Simulation summary

We ran r2SCAN on Co3CuAl4 in P4/mmm, tetragonal and found that its average volume per atom is 11.7 Å3/atom.
We ran r²SCAN+rVV10 on Ta_Pt in 1T-PtS2 (substituted fraction x = 1/9) and found that its energy of substitution is -1.12 eV.
When Ir5RhSn8 in P1 is calculated with PBEsol, the average distance from Ir to its 8 nearest neighbors is 2.748 Å.
We ran r2SCAN on neutral O_i in Ba2PdCuP2 in P-6m2, hexagonal (24-atom cell, μi = μi(pure element)) and found that its ΔEf is -3.11 eV.